Computed values

| compound | space group | system | functional | remark | result |
|---|---|---|---|---|---|
| Nb4N3 | I4/mmm | dissolved Hf, rich limits set by the pure elements or spontaneous vacancies, ignoring other compounds | optB86b-vdW on r2SCAN geometries | the same calculation in r2SCAN missed its lab check | equilibrium E$_{a}$ for Nb-vacancy-assisted diffusion from the ground-state site, Nb-rich 5.81 eV; activation energy for Nb-vacancy-mediated diffusion at equilibrium under N-rich conditions, referenced to the most stable site 3.79 eV |
| Nb$_{2}$N | P$\bar{3}$1m | V dissolved, chemical potentials bounded by the elemental phases or spontaneous vacancy formation, competing compounds not considered | PBEsol on r2SCAN geometries | the same calculation in r2SCAN missed its lab check | equilibrium E$_{a}$ for Nb-vacancy-assisted diffusion from the ground-state site, Nb-rich 6.09 eV; activation energy for Nb-vacancy-mediated diffusion at equilibrium under N-rich conditions, referenced to the most stable site 4.48 eV |
| NbSi2 | P6222 | dissolved Pt, rich limits set by the pure elements or spontaneous vacancies, ignoring other compounds | RPBE on r2SCAN geometries | the same calculation in r2SCAN missed its lab check; this route is in doubt | equilibrium E$_{a}$ for Nb-vacancy-assisted diffusion from the ground-state site, Nb-rich 9.60 eV; activation energy for Nb-vacancy-mediated diffusion at equilibrium under Si-rich conditions, referenced to the most stable site 6.29 eV |